Calculated properties

transition-state theory on r2SCAN+rVV10 run on single adatom of Mo on Cu(111) with one quarter of its top-layer sites taken by Ta (remark: not checked against measurements; the adatom is metastable, as it's lower once it enters or rearranges the surface; the adatom is partly embedded, or the surface buckles under it; functionals disagree on its spin; the added element's arrangement is assumed; the prefactor is assumed, and may be tenfold off) finished: jump rate per path along the easiest diffusion direction at 25 °C = 540 s⁻¹, jump rate per path along the easiest diffusion direction at 100 °C = 72000 s⁻¹, jump rate per path along the easiest diffusion direction at 250 °C = 2e+07 s⁻¹, jump rate per path along the easiest diffusion direction at 400 °C = 4.9e+08 s⁻¹
transition-state theory on RPBE with PBEsol's prefactor run on single adatom of Mo on Ru(0001) with one quarter of its top-layer sites taken by Sn (remark: not checked against measurements; the added element's arrangement is assumed) finished: jump rate per path along the easiest diffusion direction at 25 °C = 1.3e-14 s⁻¹, jump rate per path along the easiest diffusion direction at 100 °C = 2.5e-09 s⁻¹, jump rate per path along the easiest diffusion direction at 250 °C = 0.0028 s⁻¹, jump rate per path along the easiest diffusion direction at 400 °C = 6.4 s⁻¹